First-principles data

zinc-blende BAs(110) slab, thickness t = 20.4 Å by DFT (PBE) -> electron affinity 4.75 eV
MgZn2O3(11-20) slab in #156, thickness t = 9.8 Å by HSEsol -> electron affinity 3.62 eV